compound, system, theory, remark, result
elementary step cyclo[CCHCH₂CH(O)CHCH]* + O* -> cyclo[CCHCHCH(O)CHCH]* + OH* on the Ru(101̄5) surface, -, harmonic transition-state theory on r2SCAN+rVV10//rev-vdW-DF2, the same calculation in rev-vdW-DF2 missed its lab check on barriers, "log10 of the forward rate constant in s⁻¹ (200 °C, per site at unit coverages) -5.5; log10 of the forward rate constant in s⁻¹ (300 °C, per site at unit coverages) -2.2; log10 of the forward rate constant in s⁻¹ (400 °C, per site at unit coverages) 0.1; log10 of the backward rate constant in s⁻¹ (300 °C, per site at unit coverages) -3.9"
CHF₃* → CF₃* + H* on Rh(111), -, harmonic transition-state theory on RPBE//rev-vdW-DF2, "the reactant is unbound in this method, so this means little", log10 of the forward rate constant in s⁻¹ (200 °C) 0.2; log10 of the forward rate constant in s⁻¹ (300 °C) 2.3; log10 of the forward rate constant in s⁻¹ (400 °C) 3.8
MoO₂(CH₃)I* fragmentation step giving MoO₂I* + CH₃* on an Mo(321) slab, -, harmonic transition-state theory on optB88-vdW//rev-vdW-DF2, "the same calculation in rev-vdW-DF2 missed its lab check on barriers; only an estimate, as no saddle converged", "log10 of the forward rate constant in s⁻¹ (200 °C) 7.1; log10 of the forward rate constant in s⁻¹ (300 °C) 8.3; log10 of the forward rate constant in s⁻¹ (400 °C) 9.1; log10 of the backward rate constant in s⁻¹ (300 °C, per site at unit coverages) 5.4"
CH₃N(CH₃)CCH* → N(CH₃)₂* + CHC* on Al/Ni-terminated NiAl(110), -, harmonic transition-state theory on r2SCAN+rVV10//rev-vdW-DF2, the same calculation in rev-vdW-DF2 missed its lab check on barriers, "log10 of the forward rate constant in s⁻¹ (200 °C) 5.5; log10 of the forward rate constant in s⁻¹ (300 °C) 6.8; log10 of the forward rate constant in s⁻¹ (400 °C) 7.7; log10 of the backward rate constant in s⁻¹ (300 °C, per site at unit coverages) 9.0; log10 of the reaction probability per collision from the gas (300 °C) 0.0"
CHCHCCHC* fragmentation step giving CHCCHC* + CH* on an Ni(111) slab, -, harmonic transition-state theory on rev-vdW-DF2, "this method missed its lab check on barriers; the barrier may be too low, as DFT didn't follow the whole path", "log10 of the forward rate constant in s⁻¹ (200 °C) 0.9; log10 of the forward rate constant in s⁻¹ (300 °C) 3.0; log10 of the forward rate constant in s⁻¹ (400 °C) 4.6; log10 of the backward rate constant in s⁻¹ (300 °C, per site at unit coverages) 3.8"
conversion of an adsorbed C5 ring to adsorbed CCCCC on Ir(211), ring-C5: a ring of bare carbon atoms, harmonic transition-state theory on optB88-vdW//rev-vdW-DF2, the same calculation in rev-vdW-DF2 missed its lab check on barriers, log10 of the forward rate constant in s⁻¹ (200 °C) 6.6; log10 of the forward rate constant in s⁻¹ (300 °C) 7.8; log10 of the forward rate constant in s⁻¹ (400 °C) 8.7; log10 of the backward rate constant in s⁻¹ (300 °C) -7.9
surface reaction SiCl₃N(CH₃)₂_ads → SiCl₂N(CH₃)₂_ads + Cl_ads on C54-type TiSi₂(131) terminated by both Si and Ti atoms (axis convention a < b < c), -, harmonic transition-state theory on RPBE//rev-vdW-DF2, "the reactant is unbound in this method, so this means little", log10 of the forward rate constant in s⁻¹ (200 °C) 8.5; log10 of the forward rate constant in s⁻¹ (300 °C) 9.2; log10 of the forward rate constant in s⁻¹ (400 °C) 9.7
the reaction NH* → H* + N* on Al-terminated Al3Ti(110), -, harmonic transition-state theory on RPBE//rev-vdW-DF2, -, "log10 of the forward rate constant in s⁻¹ (200 °C) 0.1; log10 of the forward rate constant in s⁻¹ (300 °C) 2.4; log10 of the forward rate constant in s⁻¹ (400 °C) 4.0; log10 of the backward rate constant in s⁻¹ (300 °C, per site at unit coverages) 6.5"
"H atom transfer from adsorbed CH₂NCH₂ to the Si-terminated (112) surface of tetragonal MoSi₂, leaving CH₂NCH*", -, harmonic transition-state theory on RPBE//rev-vdW-DF2, -, "log10 of the forward rate constant in s⁻¹ (200 °C) 1.0; log10 of the forward rate constant in s⁻¹ (300 °C) 3.1; log10 of the forward rate constant in s⁻¹ (400 °C) 4.6; log10 of the backward rate constant in s⁻¹ (300 °C, per site at unit coverages) 4.9"
the reaction CH3C(CH2)CH2* → CH3C(CH)CH2* + H* on Al-terminated Al3Ta(110), -, harmonic transition-state theory on rev-vdW-DF2, this method missed its lab check on barriers, log10 of the forward rate constant in s⁻¹ (200 °C) -0.2; log10 of the forward rate constant in s⁻¹ (300 °C) 2.1; log10 of the forward rate constant in s⁻¹ (400 °C) 3.8
the reaction BHCl2* → BHCl* + Cl* on Co(0001), -, harmonic transition-state theory on optB88-vdW//rev-vdW-DF2, the same calculation in rev-vdW-DF2 missed its lab check on barriers, "log10 of the forward rate constant in s⁻¹ (200 °C) 11.6; log10 of the forward rate constant in s⁻¹ (300 °C) 11.8; log10 of the forward rate constant in s⁻¹ (400 °C) 12.0; log10 of the backward rate constant in s⁻¹ (300 °C, per site at unit coverages) 6.3; log10 of the reaction probability per collision from the gas (300 °C) 0.0"
dissociation of adsorbed C₂H₄ into 2 adsorbed CH₂ on the N/Ti-terminated TiN(100) surface, -, harmonic transition-state theory on RPBE//rev-vdW-DF2, "the reactant is unbound in this method, so this means little", log10 of the forward rate constant in s⁻¹ (200 °C) -15.2; log10 of the forward rate constant in s⁻¹ (300 °C) -10.4; log10 of the forward rate constant in s⁻¹ (400 °C) -7.1